Simulation summary

octafluorocyclobutane adsorbed on bare Pt(111), intact molecule, surface coverage 0.94 nm^-2 / r2SCAN+rVV10 / minimum nonbonded F(ads)···Pt(surf) distance 3.20 Å